DFT results

Compound & System & Functional & E$_{f}$(q = +1, E$_{F}$ = E$_{VBM}$) [eV] & E$_{f}$(q = 0, E$_{F}$ = E$_{VBM}$) [eV] & E$_{f}$(q = -1, E$_{F}$ = E$_{VBM}$) [eV] \\
\hline
α-cristobalite germanium oxide & Sb$_\text{Ge}$, defect formation energy minimized over growth conditions & r²SCAN with HSE06 band edges & -1.57 & 2.09 & 5.91 \\